At the rev-vdW-DF2 level, an ordered monolayer of C6H6O (R-OH → RO* + H*, R = phenyl, H* on a surface anion) on uncoated beta-Ga2O3(010) (1.46 molecules/nm², 1 per cell) (remark: not checked against measurements; the uncoated surface has a lower, rebuilt form; includes a rearrangement of the surface) shows a reaction energy per molecule (from the uncoated surface and the gas, negative if favourable) of -2.58 eV and a reaction energy per area (from the uncoated surface and the gas, negative if favourable) of -3.8 eV/nm².
At the PBEsol ΔSCF on r²SCAN+rVV10 geometries level, a surface Co atom (bonded to 9 Co, and to O of the adsorbate; level with the adsorbate-free surface's top heavy atom; one of 3 alike) beside reacted SOCl2 (split into S (on Co), O (on Co) and 2 × Cl (on Co)) on bare (0001)-oriented cobalt surface (1.19 nm⁻² coverage) (remark: other products may be lower; about the mean of a spin-split line) shows a core-level Co 2p3/2 binding-energy shift (relative to the substrate's own line) of 0.00 eV.
At the r²SCAN+rVV10 level, a tetragonal PbZr0.5Ti0.5O3(001) thin film (space group P4mm) with vanadium (001) top and bottom electrodes shorted together (17 cation planes thick, ending in (Zr,Ti)O2, ordered alloy, bcc V strained to fit the film, abrupt single-domain model, planes counted from the interface that the polarization points away from) (remark: not checked against measurements; the electrode is strained by up to 5.3%) shows an out-of-plane polar cation-anion offset in cation plane 13 of 0.34 Å, an out-of-plane polar cation-anion offset in cation plane 14 of 0.46 Å, an out-of-plane polar cation-anion offset in cation plane 15 of 0.32 Å, an out-of-plane polar cation-anion offset in cation plane 16 of 0.46 Å and an out-of-plane polar cation-anion offset in cation plane 17 of 0.15 Å.
According to r²SCAN+rVV10, the etch step *In + *PH2 + HBr(g) → *In-Br + PH3(g) (HBr turning PH2 into PH3; once the site has reacted with 2 HBr) on unpassivated InP(110) surface (in-plane supercell area: 1.47 nm2) (remark: not checked against measurements; a better way to the gas may need less; a lower path may exist; the reference surface relaxed to a lower form) has an overall barrier (largest rise from any state to a later one, desorption included) of 1.21 eV.
According to RPBE on r²SCAN geometries, Be diffusing by the vacancy mechanism in W (Pm-3n, No. 223) (on the W sublattice, in a pair with one W vacancy) (remark: not checked against measurements) has a migration barrier (within the (001) plane) of 2.38 eV, a upper bound on the migration barrier (in all three dimensions) of 2.49 eV, a top of the highest hop in which the guest moves (above the lowest guest-vacancy pair) of 1.49 eV and a solute-vacancy binding energy (positive if they attract) of 0.04 eV.
At the PBEsol on r²SCAN geometries level, Sc on Ti's site in TiAl3 (I4/mmm) (remark: not checked against measurements) shows a solution energy (against bulk Sc and bulk Ti) of 0.27 eV.
According to harmonic transition-state theory on RPBE//rev-vdW-DF2, the reaction MoHCp(CO)3* → MoHCp(CO)2* + CO* on Mo(110) precovered with 9.1 NH per nm² (1.75 nm² cell) (remark: an adsorbed state may be short-lived; it may split as it lands; the layer has a lower arrangement that the search missed; may be too fast, as any rise to the separated fragments isn't counted) has a log10 of the forward rate constant in s⁻¹ (200 °C) of 11.4, a log10 of the forward rate constant in s⁻¹ (300 °C) of 11.7 and a log10 of the forward rate constant in s⁻¹ (400 °C) of 11.9.
According to harmonic transition-state theory on r²SCAN+rVV10//rev-vdW-DF2, the dissociation of adsorbed HCHO into adsorbed HCO and H on CO-precovered Ir(111) (7.8 CO per nm²) (periodic surface cell of 1.03 square nanometres) (remark: the same calculation in rev-vdW-DF2 missed its lab check on clean surfaces' barriers; the layer rearranges into a higher form than its reference, and a lower one may exist; the saddle is mainly another motion than the bond's breaking) has a log10 of the forward rate constant in s⁻¹ (200 °C) of 11.5, a log10 of the forward rate constant in s⁻¹ (300 °C) of 11.7, a log10 of the forward rate constant in s⁻¹ (400 °C) of 11.8 and a log10 of the backward rate constant in s⁻¹ (300 °C, per site at unit coverages) of 5.3.
According to optB88-vdW//rev-vdW-DF2, AlI3* → AlI2* + I* on Cl-precovered Al/Co-terminated CoAl(110) (6.6 Cl/nm²) (periodic surface cell of 0.91 square nanometres) (remark: the same calculation in rev-vdW-DF2 missed its lab check on clean surfaces' barriers; the saddle has no imaginary mode on a rigid slab; the layer rearranges into a higher form than its reference, and a lower one may exist; it binds differently on the clean surface) has an energy of the transition state less that on the clean surface, both relative to the gas of 2.53 eV.
According to r²SCAN, interstitial H neighboring Mg on the Al site in rhombohedral perovskite LaAlO3 (net charge -2 e) (remark: such values missed their lab check, which had only other elements) has an initial-state La 3d binding-energy shift from the perfect crystal (mean over 2 atoms 2.5 Å from the defect's centre) of -0.82 eV, an initial-state Al 2p binding-energy shift from the perfect crystal (one atom 3.1 Å from the defect's centre) of -0.34 eV, an initial-state Al 2p binding-energy shift from the perfect crystal (one atom 3.2 Å from the defect's centre) of -0.35 eV, an initial-state La 3d binding-energy shift from the perfect crystal (mean over 2 atoms 3.5 Å from the defect's centre) of -0.61 eV and an initial-state Al 2p binding-energy shift from the perfect crystal (one atom 4.2 Å from the defect's centre) of -0.08 eV.
According to DD-RSH-CAM, interstitial Cl in orthorhombic Sb2Se3 (Pnma) (remark: a lower state may be missing; the guest may have taken a host atom's site; a further charge may be stable; this method missed its lab check) has a highest stable charge of 3 e.
At the ωB97X-D3(BJ) level, the gas-phase ligand-exchange reaction Ga(C2H5)2F + Zn(C2H5)2 → Ga(C2H5)3 + Zn(C2H5)F shows a Ga-F distance (reacting bond in the first reactant) of 1.78 Å, a Ga-F Mayer bond order (reacting bond in the first reactant) of 0.91, a Hirshfeld charge on the Ga in the first reactant of 0.57 e, a Zn-C distance (reacting bond in the second reactant) of 1.96 Å, a Zn-C Mayer bond order (reacting bond in the second reactant) of 0.97 and a Hirshfeld charge on the Zn in the second reactant of 0.48 e.